With r²SCAN-D4//ωB97X-D3(BJ), we obtain for the gas-phase dissociative electron attachment e⁻ + WCp2H2 → WCpH2⁻ + Cp (remark: not checked against measurements) a thermochemical threshold energy at 0 K of 4.46 eV.
With DFT-LDA, we obtain for wurtzite Al0.67Sc0.33N with Y on 4.17% of the cation sites (stress-free, one quasi-random Al30Sc16Y2N48 cell) (remark: the same calculation in r2SCAN+rVV10 missed its lab check) an electromechanical coupling kt² of 28.4 %.
With r²SCAN+rVV10, we obtain for a suspended 4-cation-layer-thick TiO2 membrane cut parallel to the (001) plane of anatase (I41/amd) (bare) (remark: not checked against measurements; these methods wrongly put other TiO2 phases below rutile) an energy relative to the bulk rutile (P42/mnm) phase of 599.5 meV per cation and an energy of the crystal that it was cut from relative to the bulk rutile (P42/mnm) phase of -4.3 meV per cation.
With harmonic transition-state theory on r²SCAN+rVV10//rev-vdW-DF2, we obtain for H2* → 2 H* on PF3-precovered Rh(111) (3.0 PF3/nm²) (1.01 nm² cell) (remark: the same calculation in rev-vdW-DF2 missed its lab check on clean surfaces' barriers; the slab's lower magnetic state isn't used) a log10 of the backward rate constant in s⁻¹ (300 °C, per site at unit coverages) of 8.6 and a log10 of the reaction probability per collision from the gas (300 °C, if the layer doesn't block it) of 0.0.
Calculations on substitutional defect Al_Se in an unsupported 2H-MoSe2 sheet one monolayer thick with r²SCAN+rVV10 (remark: a lower bound, as the guest's own compounds aren't counted; not checked against measurements) yield a formation energy when neutral (Mo-rich, with Al from fcc Al) of 2.42 eV and a formation energy when neutral (Se-rich, with Al from fcc Al) of 3.44 eV.
With r²SCAN+rVV10, we obtain for the etch step (*N)2(*NH)SiF + H2O(g) → (*N)2SiF(OH)···*NH2 (H2O adding across the Si-N back bond (to *NH)) on β-Si3N4(0001) with 6.0 NH2 and 6.0 NH per nm² (1.50 nm² cell) a Bader charge of the reacting Si atom at the transition state of 3.25 e, a Bader charge of the reacting N atom at the transition state of -1.93 e, a Bader charge of the reacting O atom at the transition state of -1.36 e and a Bader charge of the reacting H atom at the transition state of 0.57 e.
Calculations on the reaction Ru(cymene)(chd)* → Ru(cyclo[C(CH(CH3)2)CHCHC(CH2)CHCH])(chd)* + H* on Ru(0001) precovered with 3.8 NH per nm² (1.59 nm² cell, chd: 1,3-cyclohexadiene, cymene: p-cymene) with rev-vdW-DF2 (remark: this method missed its lab check on clean surfaces' barriers; any barrier to entering the layer is left out) yield an energy of the transition state relative to the gas-phase reactant of -0.70 eV.
With ωB97M-V//ωB97X-D3(BJ), we obtain for the gas-phase fragmentation [CrO2H2]⁺ (rearranged structure) → O⁺ + Cr(O)H2 (remark: not checked against measurements; unsure, as CCSD(T) disagrees; the double hybrid and the other functionals disagree) a dissociation energy at 0 K of 10.46 eV.
With r²SCAN-D4//ωB97X-D3(BJ), we obtain for dissociative electron attachment to gas-phase AuCl producing Au⁻ and Cl (remark: not checked against measurements) a thermochemical threshold energy at 0 K of 0.78 eV.
With detailed balance with unit sticking on rev-vdW-DF2, we obtain for CH3NH2 adsorbate on RuAl(100), Al-terminated (remark: this method missed its lab check on binding energies; the program warned about an electronic state) a log10 of the desorption rate constant in s⁻¹ (200 °C) of 5.6, a log10 of the desorption rate constant in s⁻¹ (300 °C) of 7.5 and a log10 of the desorption rate constant in s⁻¹ (400 °C) of 8.7.
Calculations on Gd/Ta co-substituted Pca2₁ Hf0.5Zr0.5O2 (Gd on 6.25% of cation sites, Ta on 6.25% of cation sites) (stress-free, one quasi-random Hf14Zr14Gd2Ta2O64 cell, uniform polarization reversal with the polar and spacer layers swapping roles) with r²SCAN+rVV10 (remark: another path to the same state is lower; 4f levels left out) yield a volume per cation site (at the transition state) of 36.09 Å³ and a calculated band gap (at the transition state) of 4.64 eV.
With r2SCAN meta-GGA, we obtain for a Ga atom (bonded to 4 O; 3.96 Å from the defect) at an O vacancy holding one H (charge +1; as H on metal; the missing O was bonded to 4 Zn; nearest metals Zn at 1.8 Å, Zn at 2.0 Å, Zn at 2.5 Å, Zn at 3.0 Å and Ga at 3.0 Å) in amorphous gallium zinc oxide with an atomic Ga:Zn ratio of 1:2 (remark: not checked against measurements; a learned potential made the glass; without the cell's charged background, about 0.2 eV higher per unit of positive charge; with the core hole its sign may differ) an initial-state Ga 1s binding-energy shift (relative to its element's mean in the defect-free film) of 0.05 eV and an initial-state Ga 1s binding-energy shift (relative to the same atom without the defect) of 0.47 eV.
Calculations on dual cation-doped m-Hf0.5Zr0.5O2 (P21/c) with Gd on 12.5% and Ce on 6.25% of cation sites and charge-compensating vacancies on 3.12% of O sites (stress-free, one quasi-random Hf13Zr13Gd4Ce2O62 cell) with DFT-LDA (remark: not checked against measurements) yield a shortest edge of the pseudocubic cell of 5.153 Å, a middle edge of the pseudocubic cell of 5.195 Å and a longest edge of the pseudocubic cell of 5.298 Å.
Calculations on Cu diffusing by the vacancy mechanism in tungsten monocarbide [P-6m2, #187] (on C's site, paired with a vacancy of C, rich limits set by the pure elements or spontaneous vacancies, ignoring other compounds) with RPBE on r²SCAN geometries (remark: the same calculation in r2SCAN missed its lab check; diffusion in real samples may be far faster) yield an activation energy of diffusion with equilibrium vacancies (W-rich) of 4.17 eV and an activation energy of diffusion with equilibrium vacancies (C-rich) of 4.58 eV.
With r²SCAN+rVV10, we obtain for the reaction Al* + TaF5(g) → [1 Ta in Al's place, with 2 F adsorbed]* + AlF3(g) at a top Al atom (originally bonded to 3 O) on clean α-Al2O3(0001) surface (1.37 nm² cell) (remark: not checked against measurements) a reaction energy of the conversion of -1.60 eV.
Calculations on Zn(Si) in sinoite (disilicon dinitride oxide) (in its lowest form at each charge) with DD-r²SCAN (remark: not checked against measurements) yield a relaxation volume (charge -2, Fermi level at the valence band top) of 14.5 Å³, a relaxation volume (charge -2, Fermi level at the conduction band bottom) of -5.8 Å³, a slope of the formation energy with tensile biaxial strain in the (001) plane (charge -2, Fermi level at the valence band top) of -239 meV/% and a slope of the formation energy with tensile strain under uniaxial stress along [100] (charge -2, Fermi level at the valence band top) of -132 meV/%.